When interstitial oxygen near the interface between amorphous Al₂O₃ and bixbyite In₂O₃(001) (0.0 Å into the amorphous Al2O3 from interface 2, bonded to 1 Al + 1 In + 1 O at charge +2, bonded to 4 In at charge -2) is calculated with TASK (remark: one site in one model; one charge is only metastable; the glass itself may hold the carrier; not converged with the cell's size; the same calculation in HSE06 missed its lab check), the transition level above valence band of bixbyite In2O3 (+2/+1) is 0.22 eV and the transition level above valence band of bixbyite In2O3 (+2/0) is 0.47 eV.